With PBEsol, we obtain for a neutral H interstitial in Hf6TiN7 (R-3) (28-atom cell, from the pure elements) a ΔEf of 1.49 eV.
With r2SCAN, we obtain for the (100) surface plane of In₂Ga₃AsSb₄ (Imm2) (thickness t = 4.4 Å) an ionization potential (IP) of 4.92 eV.
Calculations on ordered SnSe₀.₆₂₅S₀.₃₇₅ (P1) with rev-vdW-DF2 yield an E_form of -0.51 eV/atom.
Calculations on the (100) surface of Nb2Co2In (P4/mbm) (10.5 Å film) with PBEsol yield a surface energy of 2.38 J/m².
With r2SCAN+rVV10, we obtain for the point defect Ag(Pd) in MnFe₅PtPd (Amm2) (1 of 4 replaced) a density of states within about 0.4 eV of the Fermi energy of 0.630 states/eV per atom, an electron spin polarization in an energy window around EF of -54.58 %, a total spin moment per cell of 76.44 Bohr magnetons and a largest on-site spin moment of 3.823 Bohr magnetons.
Calculations on a neutral Sc vacancy in ScNi2Au (P4/mmm) (32-atom cell) with r2SCAN yield a density of states within about 0.4 eV of the Fermi energy of 0.684 states/eV per atom.
Calculations on the (100) surface of Mg2ZrRh (I4/mmm) (4.3 Å film) with PBEsol yield a density of states within about 0.2 eV of the Fermi energy of 0.792 states/eV per atom.
With HSE06, we obtain for the (100) surface plane of Pd₇CuP₂ (I4/mmm) (thickness t = 3.9 Å) (remark: doubtful: it includes the strain energy of another functional's geometry) a surface energy of 1.14 J/m².